We ran r2SCAN+U, with Pr³⁺ and U = 5 eV on Pr8CoV3O16(AsO4)4 (space group I-42m) (U: 5, valence: 3) and found that its top of the occupied 4f states (r2SCAN+U) is -1.6 eV and its position of the lowest unoccupied 4f level (r2SCAN+U) is 4.1 eV.